DFT results

compound; symmetry; system; functional; number of arsenic vacancies remaining; number of gallium vacancies remaining; final N_int + N_off-site + N_antisite; number of replacement atoms (excluding antisites); distance between the initial and final positions of the primary knock-on atom (PKA) [Å]
cubic GaAs; F-43m; recoil event initiated on the arsenic sublattice, struck atom bonded to 4 Ga, 24.8 eV transferred, single event, 144 atoms per cell, 0 K, initial momentum along [-0.2 -1 -0.57], 29° off the direction to a bonded atom, Ga lying 2.1 Å downrange at a lateral offset of 1.2 Å; r2SCAN molecular dynamics; 0.00; 1; 1; 0.00; 0.3